DFT results

We ran optB88-vdW//rev-vdW-DF2 on adsorbed cyclo-CCHCHCHCH on the (211) surface of iridium (remark: the same calculation in rev-vdW-DF2 missed its lab check) and found that its ΔE_form (ref. CH4(g) and H2(g)) is 4.25 eV. When ring-C6 adsorbed on Si-terminated C54-TiSi2(111) (ring-C6: a ring of bare carbon atoms) is calculated with rev-vdW-DF2 (remark: this method missed its lab check; the surface itself rearranges), the ΔE_form (ref. CH4(g) and H2(g)) is 10.65 eV. When the CH2C(O)O/Mo(110) adsorption system is calculated with r²SCAN+rVV10//rev-vdW-DF2 (remark: the same calculation in rev-vdW-DF2 missed its lab check), the formation energy w.r.t. CH4(g) + H2O(g) + H2(g) is 0.75 eV. When Rh(EtCp) adsorbed on Rh(111) precovered with 4.0 N per nm² (slab cell with a surface area of 1.01 nm²) is calculated with RPBE//rev-vdW-DF2 (remark: the same calculation in rev-vdW-DF2 missed its lab check on clean surfaces), the reaction energy of formation from solid rhodium, gaseous CH4 and gaseous H2 is 7.48 eV and the weakening of adsorption relative to the clean surface (positive if weaker) is -0.29 eV. We ran HISS on interstitial Cl in amorphous InGaZnO4 of low density (5.24 g/cm³) (mean over sites, Fermi level at the conduction band minimum, against ½Cl2) (remark: a learned potential made the glass; not checked against measurements) and found that its E_form, charge state -1 is -1.87 eV. When Hf(HN(CH3)2)(NH2)Cp adsorbed on Hf/N-terminated HfN(100) is calculated with rev-vdW-DF2 (remark: this method missed its lab check; the program warned about an electronic state), the energy of formation from Hf(s), CH4(g), NH3(g) and H2(g) is 4.30 eV. When atomic Al adsorbed on Al/Sc-terminated Al3Sc(111) precovered with 16.4 Al per nm² (slab cell with a surface area of 1.16 nm²) is calculated with rev-vdW-DF2 (remark: this method missed its lab check on clean surfaces; the surface itself rearranges; the layer rearranges into a lower form than its reference; an adsorbed state may be short-lived), the formation energy with respect to Al(s) is 0.34 eV and the weakening of adsorption relative to the clean surface (positive if weaker) is 0.29 eV. We ran optB88-vdW//rev-vdW-DF2 on adsorbed cyclo-CH2CHCHCHCHCH on the (10-15) surface of ruthenium (remark: the same calculation in rev-vdW-DF2 missed its lab check) and found that its ΔE_form (ref. CH4(g) and H2(g)) is 3.79 eV. We ran optB88-vdW//rev-vdW-DF2 on adsorbed CH3CHCH3 on the Mo–Si-terminated t-MoSi2(110) surface (t = tetragonal) (remark: the same calculation in rev-vdW-DF2 missed its lab check) and found that its ΔE_form (ref. CH4(g) and H2(g)) is 1.44 eV. We ran optB88-vdW//rev-vdW-DF2 on Mo(NH3)(CO)6 adsorbed on Mo/N-terminated β-Mo2N(001) (remark: the same calculation in rev-vdW-DF2 missed its lab check) and found that its ΔE_f (vs. Mo(s), CH4(g), H2O(g), NH3(g), H2(g)) is 8.00 eV. We ran DD-PBE0 on interstitial F in amorphous In-Ga-Zn oxide (In:Ga:Zn = 4:1:1) (at a site where it rests at charge -1 as a fluoride ion, with F bonded to Zn at 2.01 Å, Zn at 2.15 Å, In at 2.26 Å, Fermi level at the conduction band minimum, against ½F2) (remark: a learned potential made the glass; not checked against measurements; one site in one model) and found that its E_form, charge state -1 is -3.40 eV. We ran rev-vdW-DF2 on Ir(PF3)3 adsorbed on Al/Ir-terminated IrAl(110) (remark: this method missed its lab check) and found that its energy of formation from Ir(s), HF(g), PH3(g) and H2(g) is -7.59 eV. When Al(CH3) adsorbed on the Al-terminated θ-CuAl2(001) surface is calculated with r²SCAN+rVV10//rev-vdW-DF2 (remark: the same calculation in rev-vdW-DF2 missed its lab check), the reaction energy of formation from solid aluminum, gaseous CH4 and gaseous H2 is 0.44 eV. We ran rev-vdW-DF2 on Al(C2H5) adsorbed on the Al/Rh-terminated RhAl(110) surface (remark: this method missed its lab check) and found that its reaction energy of formation from solid aluminum, gaseous CH4 and gaseous H2 is -0.21 eV. When the Cu(C2H4)/Cu(111) adsorption system is calculated with RPBE//rev-vdW-DF2 (remark: the same calculation in rev-vdW-DF2 missed its lab check), the reaction energy of formation from solid copper, gaseous CH4 and gaseous H2 is 2.48 eV. When a substitutional nitrogen impurity (N_O) in amorphous In-Ga-Zn-O of composition In:Ga:Zn = 3:2:1 (mean over 4 sites with 2 In + 1 Ga + 1 Zn around the defect's anion, Fermi level at the conduction band minimum, against ½N2 and ½O2) is calculated with DFT-HSE06 (remark: a learned potential made the glass; not checked against measurements, and a related check on crystals missed), the E_form, charge state -1 is 3.65 eV. When TiCp adsorbed on Al-terminated Al3Ti(110) is calculated with rev-vdW-DF2 (remark: this method missed its lab check), the reaction energy of formation from solid titanium, gaseous CH4 and gaseous H2 is 3.97 eV. We ran DFT-HSE06 on interstitial O in non-crystalline In-Ga oxide of metal ratio In:Ga = 2:1 (site forming a peroxide in charge state 0, one O bonded to Ga (1.86 Å) and In (2.17 Å), the other to two In (2.22 and 2.52 Å), Fermi level at the CBM, relative to ½O2) (remark: a learned potential made the glass; not checked against measurements, and a related check on crystals missed; one site in one model) and found that its E_form, charge state 0 is 0.96 eV. When a single oxygen vacancy near the interface between (100)-oriented orthorhombic Hf0.5Zr0.5O2 and the amorphous SiO2 beneath it (5.7 Å into the orthorhombic Hf0.5Zr0.5O2 from interface 2, at a site bonded to 2 Hf + 1 Zr, Fermi level at the VBM of orthorhombic Hf0.5Zr0.5O2, against O2 molecules) is calculated with DFT-r2SCAN (remark: one site in one model; the defect moves or rebonds away from this site; not checked against measurements), the E_form(q = +2) is -0.98 eV. When interstitial O2 in amorphous In-Zn-O (In:Zn = 2:1) (E_F = E_CBM, with respect to O2(g), site bordering a void, geometry at charge 0: spin-triplet O2, both O atoms without metal bonds) is calculated with HSE06 (relaxed in HSE06) (remark: a learned potential made the glass; not checked against measurements, and a related check on crystals missed; without dispersion; one site in one model; the glass itself moved as HSE06 relaxed it), the E_form, charge state 0 is 1.26 eV. We ran rev-vdW-DF2 on SiI3 adsorbed on the Co/Si-terminated CoSi(100) surface (remark: this method missed its lab check; some starts fell apart, so it may be short-lived) and found that its formation energy w.r.t. HI(g) + SiH4(g) + H2(g) is -4.68 eV. When W((CH3)3CN)(N(CH3)2)2 adsorbed on W(110) is calculated with r²SCAN+rVV10//rev-vdW-DF2 (remark: the same calculation in rev-vdW-DF2 missed its lab check), the energy of formation from W(s), CH4(g), NH3(g) and H2(g) is 3.77 eV. We ran RPBE//rev-vdW-DF2 on PO adsorbed on Si-terminated Mo3Si(110) (remark: the same calculation in rev-vdW-DF2 missed its lab check) and found that its formation energy w.r.t. H2O(g) + PH3(g) + H2(g) is -0.53 eV. We ran DFT-r2SCAN on H at an interstitial site in amorphous In-Ga-Zn oxide (In:Ga:Zn = 5:1:6 at. ratio) (mean over sites, Fermi level at the conduction band minimum, against ½H2) (remark: a learned potential made the glass; not checked against measurements; some of its traps are shallow in r2SCAN, and may ionise in a larger cell) and found that its E_form, charge state -1 is 0.84 eV.